DFT results

r²SCAN run on InGaZnO4 with an amorphous structure, Zn atom (bonded to 4 O at 1.90 to 2.08 Å), pristine, quenched model 7 (remark: such values missed their lab check; a learned potential made the glass) finished: quadrupole coupling C_Q of ⁶⁷Zn = 17.3 MHz, field-gradient asymmetry η = 0.62